Simulation summary

1. Ge2SiN4 [R3m, rhombohedral], neutral Si vacancy (6-fold site), 28 atoms/cell: DFT (PBE) calculated widest DOS gap near the Fermi level EF 0.994 eV, calculated HOMO-LUMO gap 0.000 eV
2. InGaAlN3 [P3m1, trigonal], substitutional B on the Al site, 1-in-4 replacement: DFT (PBE) calculated widest DOS gap near the Fermi level EF 0.666 eV, calculated HOMO-LUMO gap 0.666 eV